At the TPSS level, hexagonal Ge3Hf3N8 [No. 174] shows a hole mass (harmonic mean over directions) of 1.320 m_e.